a shorted capacitor of polar (Pca21) HfO2 (001) between Mo(110) electrodes, 8 cation planes thick, bcc Mo strained to fit the film, abrupt single-domain model, polarization counted from cubic fluorite, with 1/2 O removed and 1/2 N added for each outermost cation at its top interface by TASK on r²SCAN+rVV10 geometries (remark: not checked against measurements; such voltages were far off in lab checks, mostly with the wrong sign) -> built-in bias from the top-minus-bottom electron barrier difference at zero electric displacement -0.32 V
hexagonal La<sub>2</sub>O<sub>3</sub>, Hf at the La position paired with a vacant O site, charge 0, spin 1/2, on the O site with 4 La at a mean 2.39 Å, about Cs symmetry, nucleus: La with 7 O at 2.36 to 2.70 Å, 3.76 Å from the atom with the most spin by PBEsol on HSE06 geometries (remark: this charge is never the stable one) -> ∫(ρ↑ − ρ↓) dV over the atom's Voronoi cell 0.020 electrons
non-crystalline In-Zn oxide of metal composition In:Zn = 1:3, O atom (bonded to 3 In and 1 Zn at 2.04 to 2.25 Å), pristine structure from quench run 6 by LAK on r²SCAN geometries (remark: such values missed their lab check; a learned potential made the glass) -> C_Q(¹⁷O) 2.16 MHz
cubic Y2O3 (Ia-3), Al on Y's site next to Ge on Y's site, charge -1, C1 symmetry, local vibrational mode: the highest of 3 found about its light atoms, mainly a stretch of O-Al by PBEsol at r²SCAN's lattice (remark: its lab check passed, but had no case like this) -> harmonic frequency ω 644 cm⁻¹